Computed values

According to RPBE//r2SCAN+rVV10, the reaction Ru(tmm)(CO)3 → Ru(tmm)(CO)2* + CO* (with further changes of bonds; Ru(tmm)(CO)3 = tricarbonyl(trimethylenemethane)ruthenium) on unpassivated (111)-oriented CoSi₂ with a terminal Si-Co-Si trilayer (A = 1.10 nm² per cell) (remark: r2SCAN+rVV10 missed its lab check on barriers; a higher saddle may lie on the way; a lower path may exist) has a TS energy relative to separated reactants of 0.37 eV.

At the r2SCAN+rVV10 level, tetraisopropoxohafnium adsorbed on a full inhibitor layer of aniline (bound by aniline + OH* → C6H6N* + H2O; 4.2 per nm²), less one molecule per cell, on a-HfO₂ with a surface OH coverage of 6.7 per nm² (A = 1.19 nm² per cell) (remark: crowded by its periodic images; one patch of a glass that a learned potential made) shows a smallest separation between an Hf atom of the molecule and an H atom of an inhibitor of 3.06 angstrom, a vertical distance of the precursor's Hf above the undisturbed layer's highest heavy atom of 1.5 angstrom and a net QTAIM (Bader) charge of the adsorbed species of -0.01 e.

At the rev-vdW-DF2//r2SCAN+rVV10 level, the reaction Mo(PhEt)* + H2 → Mo(H2)* + PhEt (with the co-reactant's H-H bond parted) on AlN(0001), with NH2 on three in four of the top Al atoms and NH3 on the rest, carrying the product of Mo(PhEt)2 → Mo(PhEt)* + PhEt (A = 1.00 nm² per cell) (remark: not checked against measurements; a lower path may exist; from a constrained structure, not a true saddle; its electronic state is in doubt; the polar slab has an unscreened field; the precursor's own reaction is doubtful) shows an ETS − EIS, with the adsorbed state as initial state (IS) of 1.41 eV and a TS energy relative to separated reactants of 1.34 eV.

At the optB88-vdW//r2SCAN+rVV10 level, the reaction [CHO2]* + Mo(CO)6 → [CHO2]Mo(CO)5* + CO at a full inhibitor layer of HCOOH (bound by HCOOH → CHO2* + ½ H2; 5.6 per nm²) on bare TiN(100) (1.78 nm² cell) (remark: not checked against measurements) shows a reaction energy from the separated reactants to the adsorbed products of 0.68 eV and an overall reaction energy, separated reactants to separated products of 0.95 eV.

At the transition-state theory on r2SCAN+rVV10 level, tricarbonyl(trimethylenemethane)ruthenium adsorbed on a full inhibitor layer of butanethiol (bound by BuSH + OH* → C4H9S* + H2O; 4.1 per nm²) on amorphous MoO3 with 4.1 OH per nm² (a model of molybdenum's native oxide) (1.46 nm² cell) (remark: not checked against measurements; one patch of a glass that a learned potential made; with estimated vibrations) shows an Arrhenius desorption activation energy of the intact molecule at 250 °C of 0.63 eV, a log10(A_des / s⁻¹) for molecular desorption at 250 °C of 17.6, a 150 °C rate constant for desorption as the intact molecule, as log10(k/s⁻¹) of 10.0, a 250 °C rate constant for desorption as the intact molecule, as log10(k/s⁻¹) of 11.4 and a 350 °C rate constant for desorption as the intact molecule, as log10(k/s⁻¹) of 12.4.

According to rev-vdW-DF2//r2SCAN+rVV10, the reaction Ru(tmm)(CO)3 → Ru(tmm)(CO)2* + CO* (Ru(tmm)(CO)3 = tricarbonyl(trimethylenemethane)ruthenium) at a full inhibitor layer of pinacolborane (bound by HBpin → BC6H12O2* + ½ H2; 2.5 per nm²) on bare ruthenium(0001) (A = 1.57 nm² per cell) (remark: not checked against measurements; the inhibitors move aside, over an unknown barrier; the top may be a constrained point on the way into the layer) has a TS energy relative to separated reactants of 3.03 eV and a ΔE‡ shift of the TS level by the inhibitor (inhibited − uninhibited, best site on each) of 6.37 eV.

At the transition-state theory on optB88-vdW//r2SCAN+rVV10 level, Mo(CO)6 adsorbed on a full inhibitor layer of (dimethylamino)dimethyl(octyl)silane (bound by SiMe2(nOct)(NMe2) → SiC11H26N* + CH3*; 1.3 per nm²), less one molecule per cell, on bare tungsten(110) (1.48 nm² surface unit cell, gas-phase pressure of 10 Pa) (remark: not checked against measurements; with estimated vibrations) shows a log₁₀ of the equilibrium fractional surface coverage of the undissociated molecule at 250 °C, reactions excluded of -8.2.

According to r2SCAN+rVV10, the reaction Mo(PhEt)2 → Mo(PhEt)* + PhEt (Mo(PhEt)2 = bis(ethylbenzene)molybdenum) on wurtzite CoO(0001) with 5.7 bridging OH per nm² (a model of cobalt's native oxide) (1.40 nm² cell) (remark: this method missed its lab check on barriers; a lower path may exist) has an ETS − EIS, with the adsorbed state as initial state (IS) of 0.98 eV and a TS energy relative to separated reactants of -0.14 eV.

According to ωB97M-V//r2SCAN+rVV10, tris(tert-butoxy)(hydroxy)silane adsorbed on a full inhibitor layer of (dimethylamino)trimethylsilane (bound by SiMe3(NMe2) + H* → SiC3H9* + C2H7N; 0.7 per nm²) on methylated amorphous SiO2 (a model of SiOCH), with 2.8 Si-CH3 and 1.4 OH per nm² (1.45 nm² cell) (remark: not checked against measurements; one patch of a glass that a learned potential made; the slab may have a lower form) has a molecular adsorption energy (negative if bound) of -1.03 eV.

At the transition-state theory on optB88-vdW//r2SCAN+rVV10 level, the reaction Ru(EtCp)2 → C14H17Ru* + H* (by C-H scission; Ru(EtCp)2 = bis(ethylcyclopentadienyl)ruthenium) at a full inhibitor layer of (dimethylamino)trimethylsilane (bound by SiMe3(NMe2) → SiC5H14N* + ½ H2; 1.9 per nm²), less one molecule per cell, on bare copper(110) (1.08 nm² surface unit cell, gas-phase pressure of 10 Pa) (remark: not checked against measurements; with estimated vibrations) shows an Arrhenius activation energy for reaction from the adsorbed state (250 °C) of 1.25 eV, a log10 of the rate constant from the adsorbed state in s⁻¹ at 250 °C of 1.0, a log10 of the rate constant of the reverse reaction in s⁻¹ at 250 °C of 3.6 and a log10 of the reaction probability per surface collision at 250 °C of -2.7.

At the transition-state theory on optB88-vdW//r2SCAN+rVV10 level, the reaction Co(CO)3(NO) → O* + C3CoNO3* on bare cobalt(0001) (0.84 nm² surface unit cell, gas-phase pressure of 10 Pa) (remark: r2SCAN+rVV10 missed its lab check on sticking probabilities; with estimated vibrations) shows an Arrhenius activation energy for reaction from the adsorbed state (250 °C) of 0.61 eV, a log10 of the rate constant from the adsorbed state in s⁻¹ at 250 °C of 7.0, a log10 of the rate constant of the reverse reaction in s⁻¹ at 250 °C of -10.9 and a log10 of the reaction probability per surface collision at 250 °C of 0.0.

According to transition-state theory on optB88-vdW//r2SCAN+rVV10 (no better than guessing on published processes), the initial uptake of methoxo(methyl)bis(methylcyclopentadienyl)hafnium with no inhibitor on pair of bare Ru(0001) and, as its reference, amorphous HfO₂ with 6.7 OH/nm² (at 10 Pa precursor) (remark: r2SCAN+rVV10 missed its lab check on sticking probabilities; first steps on ideal surfaces, not a film's selectivity; one patch of a glass that a learned potential made; the limits are for a further step that takes 1 s or no time; this approach missed its lab check on selectivity; uptake on HfO2 may be too low; uptake on Ru(0001) may be too high) has a lower bound on log10(r_uptake on Ru(0001) / r_uptake on HfO₂) at 150 °C of 0.0, a lower bound on log10(r_uptake on Ru(0001) / r_uptake on HfO₂) at 250 °C of 0.0, an upper limit of log10 of the uptake rate on Ru(0001) over that on HfO₂ at 150 °C of 1.1 and an upper limit of log10 of the uptake rate on Ru(0001) over that on HfO₂ at 250 °C of 2.1.

According to optB88-vdW//r2SCAN+rVV10, the reaction [C6H5N]H* + Mo(MeCp)(CO)2(NO) → [C6H5N]Mo(CO)2(NO)* + MeCpH (Mo(MeCp)(CO)2(NO) = dicarbonyl(methylcyclopentadienyl)(nitrosyl)molybdenum) at a full inhibitor layer of aniline (bound by aniline → C6H6N* + ½ H2; 2.6 per nm²) on bare molybdenum(110) (A = 1.54 nm² per cell) (remark: not checked against measurements; from a constrained structure, not a true saddle; the true top may be higher) has a TS energy relative to separated reactants of 1.87 eV and an ETS − EIS, with the adsorbed state as initial state (IS) of 2.72 eV.

According to rev-vdW-DF2//r2SCAN+rVV10, the reaction Cl* + MoF6 → F* + MoF5Cl on β-Si₃N₄(0001) terminated with 6.0 Cl/nm² and 6.0 NH/nm² (A = 1.50 nm² per cell) (remark: r2SCAN+rVV10 missed its lab check on barriers) has an ETS − EIS, with the adsorbed state as initial state (IS) of 1.75 eV and a TS energy relative to separated reactants of 1.56 eV.

At the transition-state theory on r2SCAN+rVV10 level, the reaction [C6H6N]* + Ru(tmm)(CO)3 → [C6H6N]Ru(tmm)(CO)2* + CO (Ru(tmm)(CO)3 = tricarbonyl(trimethylenemethane)ruthenium) at a full inhibitor layer of aniline (bound by aniline → C6H6N* + ½ H2; 3.0 per nm²), less one molecule per cell, on bare Rh(111) (0.99 nm² cell, gas at 10 Pa) (remark: not checked against measurements; r2SCAN+rVV10's magnetism here may be an artefact; with estimated vibrations) shows an Arrhenius activation energy for product desorption into the gas phase at 250 °C of 1.97 eV, a log10 of the pre-exponential factor for product desorption in s⁻¹ at 250 °C of 15.7 and a common logarithm of k_des in s⁻¹ for the volatile product at 250 °C of -3.3.

At the transition-state theory on rev-vdW-DF2//r2SCAN+rVV10 level, the reaction Ge-H* + SiCl4 → Ge-Cl* + SiHCl3 on Ge(100)-2×1:H, with a single H on every dimer atom (1.28 nm² surface unit cell, gas-phase pressure of 10 Pa) (remark: this method missed its lab check on sticking probabilities) shows an Arrhenius activation energy for reaction from the adsorbed state (250 °C) of 1.32 eV, a log10 of the rate constant from the adsorbed state in s⁻¹ at 250 °C of -0.5, a log10 of the rate constant of the reverse reaction in s⁻¹ at 250 °C of -0.7 and a log10 of the reaction probability per surface collision at 250 °C of -14.5.

According to HSE06-D3(BJ)//r2SCAN+rVV10, H2 adsorbed on amorphous Ta₂O₅ with 4.7 OH per square nanometre, following O-H* + MoOF₄ → O-MoOF₃* + HF (A = 1.27 nm² per cell) (remark: not checked against measurements; one patch of a glass that a learned potential made; the precursor's own reaction is doubtful; the slab has a lower form) has a molecular adsorption energy (negative if bound) of -0.08 eV.

According to rev-vdW-DF2//r2SCAN+rVV10, the reaction HfCl4 → HfCl3* + Cl* at a full inhibitor layer of aniline (bound by aniline → aniline*; 0.9 per nm²) on amorphous Al2O3 with 7.2 F per nm² (1.11 nm² cell) (remark: not checked against measurements; one patch of a glass that a learned potential made; the slab has a lower form) has a TS energy relative to separated reactants of -0.87 eV, an ETS − EIS, with the adsorbed state as initial state (IS) of 0.23 eV and a ΔE‡ shift of the TS level by the inhibitor (inhibited − uninhibited, best site on each) of 0.08 eV.

At the r2SCAN+rVV10 level, tetrakis(ethylmethylamido)hafnium adsorbed on distorted cubic TaN(100), bare (A = 1.54 nm² per cell) (remark: a structure isn't fully relaxed; the ideal slab's distortion is peculiar to this cell) shows a minimum Hf(molecule)–N(surface) distance of 2.05 angstrom, a minimum N(molecule)–Ta(surface) distance of 2.30 angstrom, a max. Δd/d0 of the molecule's Hf-N bonds on adsorption of 14 % and a net QTAIM (Bader) charge of the adsorbed species of -0.22 e.